Calculated properties

We ran DFT (LDA) on tetragonal Mo₆TaTi [No. 123] (at 6 GPa) and found that its calculated bandgap energy is 0.00 eV.

We ran AM05 on orthorhombic AuCd₂NiPb₂ [No. 22] and found that its V/N is 21.2 Å^3/atom.

When tetragonal FeLu₂RuSi₂ [No. 115] is calculated with PET-OMat-S (machine-learned potential), the V/N is 17.7 Å^3/atom.

We ran DFT-PBE on monoclinic NiPtSi₄Ti₂ [No. 6] (+0.5% biaxial strain in the (010) plane) and found that its near-Fermi-level density of states (DOS, window half-width ≈ 0.2 eV) is 0.605 states/eV per atom, its strain energy per atom is 0.475 meV atom⁻¹ and its average in-plane normal stress (+ tensile, − compressive) is 0.985 GPa.